Computed values

Calculations on wurtzite magnesium selenide (P63mc, No. 186) (-3% isotropic strain within the (10-10) plane) with PBEsol+D3(BJ)+SOC yield a calculated direct gap Eg,dir of 2.510 eV. Experiment gives unstrained MgSe (zinc blende, F-43m) a band gap of 4.05 eV (300 K).